Simulation summary

compound, space group, case, functional, remark, result
Pb3O4, "Pbam, #55", +0.5% axial strain in the [100] direction, r2SCAN+rVV10, -, harmonic mean of the directional hole effective masses 0.460 m₀; strain energy per atom 0.090 meV atom⁻¹; axial stress under uniaxial loading (tensile positive) 0.328 GPa
Zr4Hg, "C2/m, #12", -, PET-OMat-S (machine-learned potential), -, formation energy from the elements -0.05 eV per atom
Ca2Ga2O5, "Ima2, #46", "ε = +2.4% along [010], all other strain components zero", PET-OMAD-S (machine-learned potential), -, strain energy per atom 4.926 meV atom⁻¹; axial stress under uniaxial loading (tensile positive) 5.367 GPa
MnCo3Ga2, "P-3m1, #164", -, DFT (r2SCAN), -, V/N 11.6 Å^3/atom
ZrNbGaC, P-6m2, P-6m2 order with 33% unlike pairs, DFT (r2SCAN), -, a 3.216 Å; lattice constant c 13.90 Å; ρ_calc 7.093 g/cc; mean distance to the closest neighbouring atom 2.398 Å
InGeSb, "P6_3mc, #186", -, hybrid DFT (HSE06), -, calculated energy band gap 0.00 eV
ScGaB2O6, "R-3, #148", -, SevenNet-0 (machine-learned potential), without LO-TO splitting, maximum zone-center phonon frequency (no LO-TO splitting) 1179 cm⁻¹
Ti3NbCo4, R-3m, -, PET-OMat-S (machine-learned potential), without LO-TO splitting, maximum zone-center phonon frequency (no LO-TO splitting) 290 cm⁻¹
delafossite YCuO2, "R-3m, #166", +1% (0001) biaxial strain, DFT-PBEsol, doubtful, harmonic mean of the directional hole effective masses 1.623 m₀
Rb3NbSeTe3, "R3m, #160", -, TASK, -, electron effective mass m* 1.35 m₀
CrSb2Se6, "R3, #146", -, TM, -, calculated energy band gap 0.00 eV
Ge4STe3, "R3m, #160", -, DFT-PBEsol, doubtful: the gap is so narrow that the bands may be inverted, electron effective mass m* 0.13 m₀
VW2Si6, "Immm, #71", -, vdW-DF, -, DOS within ~0.2 eV of E_F 0.301 states/eV per atom
LuV2O6, "C2/m, #12", -, DFT (r2SCAN), -, mean bond length between the Lu site and its 6 nearest neighbours 2.237 Å
HfTiZrS3Se3, "R3, #146", -, TASK, -, calculated E_g (direct) 1.249 eV
V4Mo3Ru, P4/mmm, -, OFR2, -, formation energy from the elements -0.20 eV per atom